Simulation summary

Zn3K2Se4 (Ibam, #72) by DFT-HSE06 → magnetic moment 0.00 Bohr magnetons per atom
HgAg2SiTe2Se2 (C2, #5) by r²SCAN+rVV10 → magnetic moment 0.00 Bohr magnetons per atom
ScTlS2 (P63/mmc, #194) by DFT-r2SCAN → magnetic moment 0.00 Bohr magnetons per atom
yttrium chloride (P63/mmc, #194) by r²SCAN+D4 → magnetic moment 0.00 Bohr magnetons per atom
calcium orthotellurate (P21/c, #14) by r²SCAN+rVV10 → magnetic moment 0.00 Bohr magnetons per atom
Hg2Pd2O7 (Fd-3m) by DFT-r2SCAN → magnetic moment 0.13 Bohr magnetons per atom
ZnCu2GeTeS3 (Cm, #8) by DFT-HSE06 → magnetic moment 0.00 Bohr magnetons per atom
IrSi2 (C2/m) by DFT-r2SCAN → magnetic moment 0.00 Bohr magnetons per atom
NiMn (I41/amd, #141) by DFT-r2SCAN → magnetic moment 0.00 Bohr magnetons per atom
TiCdAl2As4 (I-4) by DFT-r2SCAN → magnetic moment 0.00 Bohr magnetons per atom
WTiO5 (C2/m, #12) by r²SCAN+rVV10 → magnetic moment 0.00 Bohr magnetons per atom
Sr8B7O2N11S4 (C2, #5) by r²SCAN+rVV10 → magnetic moment 0.00 Bohr magnetons per atom
BeMgSi2As4 (I-4, #82) by DFT-HSE06 → magnetic moment 0.00 Bohr magnetons per atom
SnNb4Zr2Sc4C8 (P2/m, #10) by DFT-r2SCAN → magnetic moment 0.00 Bohr magnetons per atom
Bi3Sr8SbTe2 (C2, #5) by r²SCAN+rVV10 → magnetic moment 0.00 Bohr magnetons per atom
CuSbSe (Pmn21, #31) by DFT-r2SCAN → magnetic moment 0.00 Bohr magnetons per atom